Simulation summary

We ran transition-state theory on ωB97M-V//r2SCAN+rVV10 on the reaction O-[C5H13O2Si]* + Hf(NEtMe)4 → O-Hf(NEtMe)3* + [C5H13O2Si]NEtMe* (Hf(NEtMe)4 = tetrakis(ethylmethylamido)hafnium) at a full inhibitor layer of trimethoxy(propyl)silane (bound by Si(nPr)(OMe)3 + H* → SiC5H13O2* + CH4O; 2.5 per nm²), less one molecule per cell, on amorphous HfO2 with 6.7 OH/nm² (surface cell area 1.19 nm², p = 10 Pa) (remark: not checked against measurements; a by-product's leaving isn't counted; an unconfirmed saddle; crowded by its periodic images; one patch of a glass that a learned potential made; other bonds change too; the product can fall back, so it assumes a further step that takes 1 s; with estimated vibrations) and found that its common logarithm of the net per-site reaction rate in s⁻¹ at 150 °C, competition from other reactions ignored is -15.2, its common logarithm of the net per-site reaction rate in s⁻¹ at 250 °C, competition from other reactions ignored is -15.8 and its common logarithm of the net per-site reaction rate in s⁻¹ at 350 °C, competition from other reactions ignored is -16.2.